reaction Mo(N(CH3)2)2* + O* → Mo(CH3NCH2)(N(CH3)2)* + OH* on Mo(111) | r2SCAN+rVV10//rev-vdW-DF2 (remark: this method puts whole depositions too far uphill) | reaction energy with each species adsorbed separately 0.36 eV
amorphous SiO2 with a surface F density of 4.1 nm⁻², reaction F* + BuSH → SBu* + HF (BuSH = butanethiol), in-plane cell area 1.45 nm² | rev-vdW-DF2//r2SCAN+rVV10 (remark: not checked against measurements; one patch of a glass that a learned potential made; the slab has a lower form) | reaction energy from the separated reactants to the adsorbed products 0.27 eV | ΔE, separated reactants → separated products 0.55 eV | energy required to desorb the gaseous product 0.28 eV
Ru(0001) (clean surface), reaction [C2H5O]* + HfCl4 → Cl* + [C2H5O]HfCl3* at a full inhibitor layer of ethanol (bound by EtOH → C2H5O* + ½ H2; 5.7 per nm²), less one molecule per cell,, in-plane cell area 1.57 nm² | r2SCAN+rVV10 (remark: not checked against measurements; the separated products may be too high) | ΔE, separated reactants → separated products -0.81 eV
CHCHCHCHCH* → CHCHCHCH* + CH* on N/Ti-terminated TiN(100) | rev-vdW-DF2 (remark: not checked against measurements) | reaction energy with each species adsorbed separately 1.11 eV
reaction Ti(N(CH3)2)2Cl2* → Ti(N(CH3)2)Cl2* + N(CH3)2* on Al-terminated Al3Ti(110) | r2SCAN+rVV10//rev-vdW-DF2 (remark: this method puts whole depositions too far uphill) | reaction energy with each species adsorbed separately -0.13 eV
elementary step O2* → 2O* on the Ir(211) surface | rev-vdW-DF2 (remark: not checked against measurements) | reaction energy with each species adsorbed separately -2.69 eV
MoBr3* → MoBr2* + Br* on the Si-terminated tetragonal MoSi2(112) surface | RPBE//rev-vdW-DF2 (remark: this method puts whole depositions too far uphill) | reaction energy with each species adsorbed separately -0.57 eV
a-Al2O3 with a surface OH coverage of 7.2 per nm², reaction [C2H5O]* + MoOCl4 → Cl* + [C2H5O]MoOCl3 at a full inhibitor layer of ethanol (bound by EtOH + OH* → C2H5O* + H2O; 5.4 per nm²), less one molecule per cell,, in-plane cell area 1.11 nm² | optB88-vdW//r2SCAN+rVV10 (remark: not checked against measurements; in the adsorbed product the ligand only bridges to the surface; one patch of a glass that a learned potential made; the slab has a lower form) | reaction energy from the separated reactants to the adsorbed products -0.75 eV
HCl* → Cl* + H* on W(110) | optB88-vdW//rev-vdW-DF2 (remark: not checked against measurements) | reaction energy with each species adsorbed separately -2.32 eV
the reaction Rh(EtCp)(chd)* → Rh(chd)* + (EtCp)* on Rh(211), chd: 1,3-cyclohexadiene | rev-vdW-DF2 (remark: this method puts whole depositions too far uphill) | reaction energy with each species adsorbed separately -1.62 eV
dissociation of adsorbed CH3CH into CH2CH* and H* on Al-terminated θ-CuAl2(001) | rev-vdW-DF2 (remark: not checked against measurements) | reaction energy with each species adsorbed separately 0.22 eV
reaction Al(CH3)I2* → AlI2* + CH3* on Al-terminated γ-TiAl(110) | optB88-vdW//rev-vdW-DF2 (remark: this method puts whole depositions too far uphill) | reaction energy with each species adsorbed separately 0.18 eV
amorphous hydrogenated silicon nitride (SiN:H) with 20 atomic percent hydrogen (simulation cell Si44N62H26), reaction Si-H + H2O → Si-OH + H2 of one molecule with one Si-H bond, at one 1.48 Å Si–H bond selected for a low transition-state energy, attacked Si coordinated by 1 H and 3 N, leaving H by 1 Si | r2SCAN on r2SCAN+rVV10 geometries (remark: the same calculation in r2SCAN+rVV10 missed its lab check on reaction energies; the glass is a bond-switching model) | energy of reaction (referenced to the free gas and pristine glass, with the byproduct desorbed to the gas phase, negative when favorable) -1.13 eV
clean Si(001)-2×1, with its top layer of Sb, reaction Sn (adatom) + Sb (top layer) → Sn (top layer) + Sb (adatom) (an adatom's exchange into the top layer), 2.36 nm² cell | rev-vdW-DF2//r2SCAN+rVV10 (remark: not checked against measurements; the path was followed in a higher electronic state) | reaction energy ΔE 0.80 eV
surface reaction CH3O* → HCHO* + H* on the Si-terminated IrSi(011) surface (axes b < a < c) | r2SCAN+rVV10//rev-vdW-DF2 (remark: not checked against measurements) | reaction energy with each species adsorbed separately 0.19 eV
hydroxylated wurtzite ZnO(0001) with 5.6 bridging OH/nm², reaction OH* + aniline → NHPh* + H2O (surface group's replacement), in-plane supercell area 1.08 nm² | HSE06-D3(BJ)//r2SCAN+rVV10 (remark: not checked against measurements; the polar slab has an unscreened field) | E_rxn at the most stable site found (separated products vs. separated reactants) -0.33 eV